Computed values

With WC, we obtain for substitutional B on the Al site (site 1 of 3) in Al5GaN5P (R3, No. 146) (1 in every 10 substituted) (remark: doubtful: it includes the strain energy of another functional's geometry) a substitutional energy of 1.4 eV.
With r2SCAN+D3(BJ), we obtain for Sb substituting for Te (site 3 of 3) in W2Mo2S5Te3 (P3m1) (1 in 9) a substitutional energy of 1.0 eV.
Calculations on substitutional Ta on the Hf site (site 2 of 2) in AsHf (R3m, No. 160) (1 in every 14 substituted) with optB86b-vdW (remark: doubtful: it includes the strain energy of another functional's geometry) yield a substitutional energy of 1.6 eV.
With r2SCAN+SOC, we obtain for Pb substituting for Hf in HfTi4NbN6 (P4mm) (1 in 4) (remark: doubtful: it includes the strain energy of another functional's geometry) a substitutional energy of 7.0 eV.
With PBEsol, we obtain for substitutional Cu on the Pd site (next to 6 Au and 6 Pd) in Au6Pd5 (C2/m, No. 12) (1 in every 15 substituted) a substitutional energy of -0.1 eV.
Calculations on substitutional Fe on the Ir site in L12 Ir3Ta (1 in every 24 substituted) with MS-PBEl (remark: doubtful: it includes the strain energy of another functional's geometry) yield a substitutional energy of 0.9 eV.
With HSE06, we obtain for Cl substituting for N (site 1 of 5) in TaW3MoN5 (P3m1) (1 in 20) a substitutional energy of 5.4 eV.
Calculations on substitutional Zr on the Ca site in CaCu2O3 (Pmmn, No. 59) (1 in every 8 substituted) with r2SCAN+rVV10+SOC (remark: doubtful: it includes the strain energy of another functional's geometry) yield a substitutional energy of -2.1 eV.
Calculations on substitutional Sb on the Pd site in F2Pd (Pa-3, No. 205) (1 in every 8 substituted) with PET-OMAD-S (machine-learned potential) yield a substitutional energy of -3.0 eV.
With r2SCAN, we obtain for S substituting for C (site 1 of 2) in graphite (C) (P63/mmc) (1 in 48) (remark: doubtful: it includes the strain energy of another functional's geometry) a substitutional energy of 5.5 eV.
Calculations on substitutional Tl on the Ga site in AuGaSnZr (Pmmm, No. 47) (1 in every 8 substituted) with MACE-MPA-0 (machine-learned potential) yield a substitutional energy of 0.9 eV.
With HSE06, we obtain for substitutional P on the Sb site in Ba6PtSb2 (P31m, No. 157) (1 in every 6 substituted) (remark: doubtful: it includes the strain energy of another functional's geometry) a substitutional energy of 0.5 eV.
Calculations on Sc substituting for Nb in HfNb2Mo3 (P4/mmm) (1 in 8) with HSE06 yield a substitutional energy of 1.5 eV.
Calculations on H substituting for O (next to 1 Si) in SnGeSi2O8 (P-4) (1 in 16) with SevenNet-l3i5 (machine-learned potential) yield a substitutional energy of 3.6 eV.
With HSE06, we obtain for Al substituting for Pt (6-fold site) in Ba3Pt7Ga2 (C2/m) (1 in 21) (remark: doubtful: it includes the strain energy of another functional's geometry) a substitutional energy of 0.0 eV.
Calculations on substitutional Ba on the Sr site in Ge4IrPt3Sr2 (C222, No. 21) (1 in every 6 substituted) with HSE06 yield a substitutional energy of 0.4 eV.
With HSE06, we obtain for Sc substituting for In in Pd5InSe (P4/mmm) (1 in 4) a substitutional energy of -1.6 eV.
Calculations on S substituting for P in MgNiP (P63/mmc) (1 in 8) with r2SCAN yield a substitutional energy of -0.5 eV.
With optB88-vdW, we obtain for substitutional Lu on the Y site (site 2 of 2) in CaO6Y2Zr (R3, No. 146) (1 in every 8 substituted) (remark: doubtful: it includes the strain energy of another functional's geometry) a substitutional energy of 0.3 eV.
With SevenNet-l3i5 (machine-learned potential), we obtain for substitutional Si on the Ge site in L12 GeNi3 (1 in every 8 substituted) a substitutional energy of -0.7 eV.
Calculations on substitutional Eu on the Ba site (site 2 of 2) in Ba3BiHf2O9 (P-3, No. 147) (1 in every 9 substituted) with MACE-MPA-0 (machine-learned potential) yield a substitutional energy of 0.1 eV.
With r2SCAN+SOC, we obtain for substitutional Au on the Cu site (site 3 of 4) in Cu8MgY3 (Cm, No. 8) (1 in every 24 substituted) (remark: doubtful: it includes the strain energy of another functional's geometry) a substitutional energy of -1.0 eV.
With LDA, we obtain for substitutional Zr on the Hf site in GaHf2Mn3 (R-3m, No. 166) (1 in every 8 substituted) (remark: doubtful: it includes the strain energy of another functional's geometry) a substitutional energy of 0.1 eV.
With r2SCAN+D3(BJ), we obtain for substitutional C on the B site (6-fold site) in B4Ir3Zr (P63/m, No. 176) (1 in every 16 substituted) a substitutional energy of 2.6 eV.
With HSE06, we obtain for substitutional Ba on the Sr site in SrY3Zn4 (P4/mmm, No. 123) (1 in every 4 substituted) a substitutional energy of 0.5 eV.
Calculations on Al substituting for Sn in SnSi9 (I-4) (1 in 4) with HSE06 (remark: doubtful: it includes the strain energy of another functional's geometry) yield a substitutional energy of 0.7 eV.
With r2SCAN+rVV10, we obtain for substitutional Zn on the Al site (10-fold site) in τ4-Al3FeSi2 (Pbcn, No. 60) (1 in every 12 substituted) (remark: doubtful: it includes the strain energy of another functional's geometry) a substitutional energy of 0.4 eV.
With r2SCAN, we obtain for substitutional Mo on the Ta site in CoSiTa (F-43m, No. 216) (1 in every 8 substituted) a substitutional energy of 1.6 eV.
Calculations on substitutional Sb on the Si site in Mg2N4SiSn (I-4, No. 82) (-1.5% biaxial strain in the (001) plane, 1/4 doping) with HSE06 (remark: doubtful: it includes the strain energy of another functional's geometry) yield a substitutional energy of 6.0 eV.
Calculations on Si substituting for C (site 5 of 6) in HfTaNbC3 (P3m1) (1 in 24) with HSE06 yield a substitutional energy of 2.4 eV.
Calculations on substitutional Au on the Pd site in Fe12Pd3Pt (Im-3m, No. 229) (1 in every 6 substituted) with r2SCAN (remark: doubtful: it includes the strain energy of another functional's geometry) yield a substitutional energy of 0.3 eV.
Calculations on substitutional Zn on the Au site in AuGa3Ge2La3 (P31m, No. 157) (1 in every 6 substituted) with r2SCAN (remark: doubtful: the cells may differ in a second way, such as a distortion that only some of them made, so their differences needn't come from the stated change) yield a substitutional energy of 0.5 eV.